crystal  space group  theory  result
Ag₂CuIn  P4/mmm  GGA-PBEsol  D_calc 9.950 g/cc; mean distance to the closest neighbouring atom 2.803 angstrom; lattice parameter a 3.964 angstrom; c-axis lattice parameter 4.186 angstrom; mean distance d_avg of the 12 nearest atoms from the Ag site 2.856 angstrom
RbAgS  I4/mmm  GGA-PBE  D_calc 3.293 g/cc; mean distance to the closest neighbouring atom 2.688 angstrom; lattice parameter a 11.66 angstrom; c-axis lattice parameter 6.686 angstrom; mean distance d_avg of the 2 nearest atoms from the S site 2.359 angstrom